Simulation summary

At the transition-state theory on rev-vdW-DF2//r2SCAN+rVV10 level, dicarbonyl(cyclopentadienyl)cobalt adsorbed on a full inhibitor layer of bis(dimethylamino)dimethylsilane (bound by SiMe2(NMe2)2 + H* → SiC4H12N* + C2H7N; 2.1 per nm²), less one molecule per cell, on a-SiO2 with an OH site density of 4.1 sites/nm² (lateral cell area 1.45 nm², under 10 Pa of gas) (remark: not checked against measurements; one patch of a glass that a learned potential made; the reference layer relaxed to a lower form; the slab has a lower form; with estimated vibrations) shows a log10 of the equilibrium fractional coverage by the intact molecule at 250 °C, ignoring reactions of -8.3.
At the transition-state theory on rev-vdW-DF2//r2SCAN+rVV10 level, RuO4 adsorbed on a full inhibitor layer of benzaldehyde (bound by benzaldehyde → benzaldehyde*; 2.2 per nm²) on clean (100)-oriented TiN surface (lateral cell area 1.78 nm², under 10 Pa of gas) (remark: not checked against measurements; its electronic state is in doubt; with estimated vibrations) shows a log10 of the equilibrium fractional coverage by the intact molecule at 250 °C, ignoring reactions of 0.0.
At the transition-state theory on optB88-vdW//r2SCAN+rVV10 level, HfI4 adsorbed on a full inhibitor layer of bis(dimethylamino)dimethylsilane (bound by SiMe2(NMe2)2 → SiC6H17N2* + ½ H2; 1.9 per nm²), less one molecule per cell, on clean Ru(0001) (lateral cell area 1.57 nm², under 10 Pa of gas) (remark: not checked against measurements; with estimated vibrations) shows a log10 of the equilibrium fractional coverage by the intact molecule at 250 °C, ignoring reactions of 0.0.
At the transition-state theory on optB88-vdW//r2SCAN+rVV10 level, HfCl4 adsorbed on a full inhibitor layer of (dimethylamino)trimethylsilane (bound by SiMe3(NMe2) + H* → SiC3H9* + C2H7N; 3.1 per nm²) on hydroxylated monoclinic HfO2(-111), with 2.3 terminal OH and 2.3 bridging OH per nm² (1.31 nm² cell, gas at 10 Pa) (remark: not checked against measurements; with estimated vibrations) shows a log10 of the equilibrium fractional coverage by the intact molecule at 250 °C, ignoring reactions of -9.3.